crystal & space group & case & functional & remark & result \\
\hline
TaMoC2 & P4/mmm & - & PBEsol & - & DOS near E$_{F}$ (about ±0.2 eV) 0.444 states/eV per atom; average Fermi velocity 7.099 10⁵ m/s; arithmetic mean of the Voigt and Reuss shear moduli 200.3 GPa; Hill Young's modulus E$_{H}$ 504.7 GPa; single-crystal elastic constant C11 606.5 GPa; single-crystal elastic constant C12 287.4 GPa \\
WVS2Se2 & P-6m2 & +2% uniaxial strain along [1-100], other dimensions held & LDA & - & DOS near E$_{F}$ (about ±0.2 eV) 0.572 states/eV per atom; maximum local spin moment 0.001 μ_B \\
rhombohedral Al$_{2}$BInSb$_{4}$ & R3m & - & PBEsol & doubtful & DOS near E$_{F}$ (about ±0.2 eV) 0.069 states/eV per atom \\
monoclinic N$_{4}$PSc$_{4}$Ti & Cm & -4.5% biaxial strain in the (100) plane, other dimensions held & PBEsol & - & theoretical band gap 0.00 eV \\
trigonal CHfNZr & P3m1 & -1.2% uniaxial strain along [1-100] & r2SCAN & - & average lateral strain 0.261 % \\
hafnium oxide & - & nanosheet & PET-OMat-S (machine-learned potential) & - & average in-plane Young's modulus of the sheet 158.9 N/m \\
Pb2MgSeTe2 & I4mm & - & LDA & doubtful: it includes the strain energy of another functional's geometry & ΔE$_{f}$ -0.54 eV atom⁻¹ \\
trigonal tantalum tungsten molybdenum phosphide TaWMo$_{3}$P$_{5}$ & P3m1 & -0.8% biaxial strain in the (10-10) plane & PET-MAD-S 1.6 (machine-learned potential) & - & V/N 14.6 Å³/atom \\